Compound & System & Method & Remark & Site-to-site standard deviation of the ε(+1/0) transition level relative to the valence band maximum [eV] & Site-to-site standard deviation of the ε(0/-1) transition level relative to the valence band maximum [eV] & Site-to-site standard deviation of the ε(-1/-2) transition level relative to the valence band maximum [eV] \\
\hline
amorphous Si2N2O & Ir_Si & HSE & this method failed its lab check in oxides; a learned potential made the glass & 0.34 & 0.50 & 0.70 \\